| formula | case | theory | remark | lower bound on log₁₀(r_TiN(100)/r_Si3N4) at 550 °C | upper-bound log10 uptake-rate ratio TiN(100)/Si3N4 at 550 °C |
|---|---|---|---|---|---|
| clean TiN(100) vs. amorphous Si3N4 (4.3 NH2/nm², 4.3 NH/nm²) | initial uptake of MoF6 after the inhibitor butanethiol (100 Pa; a full layer wherever it stays), precursor gas at 10 Pa | transition-state theory on optB88-vdW//r2SCAN+rVV10 (no better than guessing on published processes) | r2SCAN+rVV10 missed its lab check on sticking probabilities; first steps on ideal surfaces, not a film's selectivity; one patch of a glass that a learned potential made; the limits are for a further step that takes 1 s or no time; the slab has a lower form; this approach missed its lab check on selectivity; uptake on TiN(100) is rough | -10.8 | -7.5 |